Computed values

compound, system, method, effective coordination number of Ba, mean bond distance of Ba to its bonded neighbours [Å], effective coordination number of Hf, mean bond distance of Hf to its bonded neighbours [Å], effective coordination number of O, mean bond distance of O to its bonded neighbours [Å]
polar orthorhombic (Pca21) HfO2 with Ba on 3.12% of the cation sites and compensating vacancies on 1.56% of the O sites, "clamped to the polar phase's (001) plane at -2% biaxial strain, in its own lowest orientation, one quasi-random Hf31BaO63 cell", r²SCAN+rVV10, 6.8, 2.591, 6.6, 2.127, 3.3, 2.127